Computed values

Q: What does ωB97M-V/SMD//B3LYP-D4 give for the Ge(GeH3)F2–H + HF reaction in water (Ge–H cleavage, germanium cluster model) (with 3 extra explicit water molecules and 1 M etchant, via an associative route) (remark: this method missed its lab check)?
A: The G(reactant complex) − G(separated reactants) at 25 °C is 27.6 kJ mol⁻¹, the ΔG at 25 °C from the separated reactants to the first transition state (Ge–F bond formation with hydrogen transfer) is 28.3 kJ mol⁻¹, the ΔG(separated reactants → intermediate adduct) at 25 °C is 27.3 kJ mol⁻¹, the ΔG_TS2 (Ge-H breaking + H transfer, T = 25 °C, relative to the free reactants) is 116.8 kJ mol⁻¹ and the Gibbs energy ΔG of the post-reactive complex relative to the reactants at infinite separation (25 °C) is -7.8 kJ mol⁻¹.

Task: estimate the r2SCAN-D4/SMD//B3LYP-D4 result for the aqueous oxidation of the Si-H bond of Si(SiH3)3-H (a cluster model of silicon) by H2O2 with HCl (3 additional explicit water molecules, 1 M preassociated etchant, single-step oxidation) (remark: this method missed its lab check).
Answer: G(reactant complex) − G(separated reactants) at 25 °C 31.2 kJ mol⁻¹, Gibbs energy of the transition state relative to the separated reactants (Si-O forms, H-O forms, Si-H breaks, O-O breaks and H transfer, 25 °C) 85.1 kJ/mol and Gibbs energy ΔG of the post-reactive complex relative to the reactants at infinite separation (25 °C) -389.4 kJ mol⁻¹

Task: estimate the ωB97M-V/SMD//B3LYP-D4 result for the Si–O bond-breaking step in the wet etching of SiO2 (modeled by the Si(OSiH3)F2-OSiH3 cluster) by aqueous HF with H3PO4 (reactants plus 3 explicit H2O, preformed etchant complex conc. 1 M, associative mechanism) (remark: this method missed its lab check).
Answer: G(reactant complex) − G(separated reactants) at 25 °C 32.4 kJ mol⁻¹, activation free energy from the separated reactants to the first transition state (Si–F bond formation) at 25 °C 53.3 kJ mol⁻¹, G(first intermediate, adduct) − G(separated reactants) at 25 °C 24.7 kJ mol⁻¹, ΔG of the second intermediate vs. separated reactants (adduct, 25 °C) 36.8 kJ mol⁻¹, ΔG‡ for Si-O bond cleavage via TS3 measured from the separated reactants at 25 °C 45.8 kJ mol⁻¹ and Gibbs energy ΔG of the post-reactive complex relative to the reactants at infinite separation (25 °C) 34.9 kJ mol⁻¹

Q: What does ωB97M-V/SMD//B3LYP-D4 give for the aqueous Si(OSiH3)2(OH)-OSiH3 + HF reaction (Si–O cleavage, SiO2 cluster model) (with 3 extra explicit water molecules and 1 M etchant, via an associative route) (remark: this method missed its lab check)?
A: The G(reactant complex) − G(separated reactants) at 25 °C is 29.2 kJ mol⁻¹, the G(TS1) − ΣG(isolated reactants) at 25 °C (Si–F bond formation and 2 H transfers) is 58.8 kJ mol⁻¹, the G(first intermediate, adduct) − G(separated reactants) at 25 °C is 50.0 kJ mol⁻¹, the ΔG of the second intermediate vs. separated reactants (adduct, 25 °C) is 43.4 kJ mol⁻¹ and the Gibbs energy ΔG of the post-reactive complex relative to the reactants at infinite separation (25 °C) is 18.7 kJ mol⁻¹.

Task: estimate the PBE0-D3(BJ)/SMD//B3LYP-D4 result for the aqueous cleavage of the Si-Si bond of SiH(OH)-SiH2 in the ring SiH(OH)(SiH2)3 (a cluster model of amorphous silicon) by water (adduct-free direct route in pure H₂O, 3 explicit waters in addition to the reactants) (remark: this method missed its lab check).
Answer: G(reactant complex) − G(separated reactants) at 25 °C 12.0 kJ mol⁻¹, Gibbs free energy of TS1 (Si–O formation, Si–Si cleavage and H transfer) relative to the separated reactants at 25 °C 64.8 kJ mol⁻¹, ΔG(separated reactants → intermediate) at 25 °C, with the bond cleaved and a new substituent on the central atom 21.8 kJ mol⁻¹, ΔG(separated reactants → TS2) at 25 °C with 2 H transfers in TS2 22.1 kJ mol⁻¹ and Gibbs energy ΔG of the post-reactive complex relative to the reactants at infinite separation (25 °C) -110.9 kJ mol⁻¹

Q: What does ωB97M-V/SMD//B3LYP-D4 give for the aqueous cleavage of the Sn-O bond of Sn(OH)3-OSn(OH)2CH3 (a cluster model of a tin-oxo resist) by water (hydrolysis in pure H₂O, 3 explicit waters in addition to the reactants) (remark: this method missed its lab check; includes the metal's uptake of water; the metal may hold too few waters; forms with a further bridge, which can be much lower, were left out)?
A: The G(reactant complex) − G(separated reactants) at 25 °C is -49.7 kJ mol⁻¹, the Gibbs energy of the activated complex for tin–oxygen bond rupture minus that of the isolated reactants at 25 °C is -8.9 kJ mol⁻¹ and the Gibbs energy ΔG of the post-reactive complex relative to the reactants at infinite separation (25 °C) is -13.2 kJ mol⁻¹.

Q: What does LC-ωPBE-D3(BJ)/SMD//B3LYP-D4 give for the aqueous cleavage of the Si-O bond of Si(OH)3-OH by HF with H3PO4 (reactants plus 3 explicit H2O, preformed etchant complex conc. 1 M, associative mechanism) (remark: this method missed its lab check)?
A: The G(reactant complex) − G(separated reactants) at 25 °C is 22.1 kJ mol⁻¹, the ΔG at 25 °C from the separated reactants to the first transition state (Si–F bond formation with hydrogen transfer) is 59.7 kJ mol⁻¹, the G(first intermediate, adduct) − G(separated reactants) at 25 °C is 32.8 kJ mol⁻¹, the ΔG of the second intermediate vs. separated reactants (adduct, 25 °C) is 22.9 kJ mol⁻¹, the ΔG‡ for Si-O bond cleavage via TS3 measured from the separated reactants at 25 °C is 32.8 kJ mol⁻¹ and the Gibbs energy ΔG of the post-reactive complex relative to the reactants at infinite separation (25 °C) is 4.0 kJ mol⁻¹.

Task: estimate the ωB97M-V/SMD//B3LYP-D4 result for water attack on Ge(OH)3-Cl with Ge–Cl bond rupture in aqueous media (3 additional explicit water molecules, pure water, associative mechanism) (remark: this method missed its lab check).
Answer: G(reactant complex) − G(separated reactants) at 25 °C 11.5 kJ mol⁻¹, activation free energy from the separated reactants to the first transition state (Ge–O bond formation) at 25 °C 22.2 kJ mol⁻¹, G(first intermediate, adduct) − G(separated reactants) at 25 °C 6.5 kJ mol⁻¹, ΔG of the second intermediate vs. separated reactants (adduct, 25 °C) 23.5 kJ mol⁻¹, ΔG‡ for Ge-Cl bond cleavage via TS3 measured from the separated reactants at 25 °C 28.2 kJ mol⁻¹ and Gibbs energy ΔG of the post-reactive complex relative to the reactants at infinite separation (25 °C) 12.7 kJ mol⁻¹

Task: estimate the DLPNO-CCSD(T)/CBS//B3LYP-D4 plus ωB97M-V/SMD solvation result for the aqueous-phase scission of the Si-O linkage by HF in the Si(CH3)(OH)2-OSiH3 cluster representing a low-κ SiCOH dielectric (with 3 extra explicit water molecules and 1 M etchant, via an associative route) (remark: this method missed its lab check).
Answer: G(reactant complex) − G(separated reactants) at 25 °C 24.3 kJ mol⁻¹, ΔG at 25 °C from the separated reactants to the first transition state (Si–F bond formation with hydrogen transfer) 80.8 kJ mol⁻¹, G(first intermediate, adduct) − G(separated reactants) at 25 °C 70.4 kJ mol⁻¹, ΔG of the second intermediate vs. separated reactants (adduct, 25 °C) 49.9 kJ mol⁻¹ and Gibbs energy ΔG of the post-reactive complex relative to the reactants at infinite separation (25 °C) 9.5 kJ mol⁻¹

Task: estimate the r2SCAN-D4/SMD//B3LYP-D4 result for the aqueous cleavage of the Si-O bond of Si(OH)2-O in the ring Si(OH)2O(SiH2O) (a cluster model of strained SiO2) by HF2⁻ (3 further explicit waters, etchant at 1 mol/L, associative path) (remark: this method missed its lab check).
Answer: G(reactant complex) − G(separated reactants) at 25 °C -0.7 kJ mol⁻¹, ΔG at 25 °C from the separated reactants to the first transition state (Si–F bond formation with hydrogen transfer) 11.3 kJ mol⁻¹, ΔG(separated reactants → intermediate adduct) at 25 °C -38.2 kJ mol⁻¹, ΔG‡ of the second TS (Si–O scission with H transfer, 25 °C) measured from the separated reactants -37.4 kJ mol⁻¹ and Gibbs energy ΔG of the post-reactive complex relative to the reactants at infinite separation (25 °C) -113.0 kJ mol⁻¹

Q: What does ωB97M-V/SMD//B3LYP-D4 give for the aqueous cleavage of the Mo-O bond of MoO2(OH)-OMoO2OH (a cluster model of MoO3) by H2PO4⁻ (3 further explicit waters, etchant at 1 mol/L, a path on which the metal first binds the new group) (remark: this method missed its lab check; includes the metal's uptake of water; the metal may hold too few waters; forms with a further bridge, which can be much lower, were left out)?
A: The G(reactant complex) − G(separated reactants) at 25 °C is -26.0 kJ mol⁻¹, the ΔG at 25 °C from the separated reactants to the first transition state (Mo–O bond formation with hydrogen transfer) is -25.4 kJ mol⁻¹, the relative free energy of the pre-cleavage intermediate carrying a new non-aqua ligand on the metal (25 °C, sum of isolated reactants set to zero) is -38.4 kJ mol⁻¹ and the Gibbs energy ΔG of the post-reactive complex relative to the reactants at infinite separation (25 °C) is -19.4 kJ mol⁻¹.

Task: estimate the PBE0-D3(BJ)/SMD//B3LYP-D4 result for Si-Cl bond breaking in SiCl3-Cl (etch species: OH⁻, solvent: water) (with 3 extra explicit water molecules and 1 M etchant, via an associative route) (remark: this method missed its lab check).
Answer: G(reactant complex) − G(separated reactants) at 25 °C 33.9 kJ mol⁻¹, ΔG at 25 °C from the separated reactants to the first transition state (Si–O bond formation with hydrogen transfer) 55.8 kJ mol⁻¹, ΔG(separated reactants → intermediate adduct) at 25 °C -86.2 kJ mol⁻¹, ΔG(isolated reactants → transition state 2) for cleavage of the Si–Cl bond at 25 °C -82.4 kJ mol⁻¹ and Gibbs energy ΔG of the post-reactive complex relative to the reactants at infinite separation (25 °C) -122.3 kJ mol⁻¹